First-principles data

At the DFT-PBE level, Na2SrSn4 (C2/c, monoclinic) shows a magnetic moment of 0.00 μB per atom.
At the r2SCAN+rVV10 fit to orders, Monte Carlo level, Rb2CrBr2Cl2 (Cmce, orthorhombic) shows a Curie temperature by the fit to orders of 201 K.